Calculated properties

With r2SCAN+D3(BJ)+SOC, we obtain for Cu at the Cd position in CdZn3S3Se (#28) (1 in every 4 substituted) (remark: doubtful: it includes the strain energy of another functional's geometry) a ΔE_sub of 1.51 eV.
With PET-OMat-S (machine-learned potential), we obtain for In substituting for Al (next to 8 Al and 4 Nb) in Ti2NbAl5 (I4/mmm) (1 in 25) a ΔE_sub of 0.97 eV.